Cs2NpTe3 (cesium neptunium telluride) in #63 was studied in HSE06 hybrid DFT, where its computed band gap equals 0.51 eV.

Within r²SCAN+rVV10 shifted to the HSE06 gap, the La-Au-Bi compound La3Au3Bi4 in #220 is found to have a direct contribution to the absorption coefficient at 589 nm of 80 per μm and a η_max of an ideal 0.5 μm thick solar cell (direct transitions only) of 21.1 %.